Simulation summary

With r²SCAN, we obtain for hexagonal IrAl₃ in #194 (structure type Na₃As, tensile axis ∥ [0001], other σij = 0) an Ir-Al bond length (most elongated bond of this type) under a tensile strain of 0% of 2.552 angstrom, an Ir-Al bond length (most elongated bond of this type) under a tensile strain of 1% of 2.578 angstrom, an Ir-Al bond length (most elongated bond of this type) under a tensile strain of 2.5% of 2.618 angstrom, an Ir-Al bond length (most elongated bond of this type) under a tensile strain of 5% of 2.687 angstrom, an Ir-Al bond length (most elongated bond of this type) under a tensile strain of 7.5% of 2.761 angstrom and an Ir-Al bond length (most elongated bond of this type) under a tensile strain of 10% of 2.840 angstrom.